Computed values

Calculations on RuPdSi [F-43m] with r2SCAN yield a total EPC strength λ of 0.321 and an electronic MFP λ_e (T = 300 K) of 9.641 nm.